Computed values

cleavage of the Ga(OH)2–Cl bond in gas-phase GaCl(OH)2; r2SCAN-D4//ωB97X-D3(BJ) (remark: not checked against measurements); bond dissociation energy at 0 K: 4.20 eV